Calculated properties

As measured, unstrained K2GeF6 (P-3m1) has a refractive index of 1.381 (single crystal, at 589 nm, along c).
Q: What does DFT-PBEsol give for trigonal potassium germanium fluoride (uniaxial strain ∥ [0001]: +1.5%, transverse dimensions constant)?
A: The lowest optical-branch frequency at the BZ center (negative for an imaginary mode) is 70.89 cm^-1, the average ε∞ is 2.088, the zero-frequency electronic refractive index (directional average) is 1.445 and the double refraction (ne − no) is -0.014.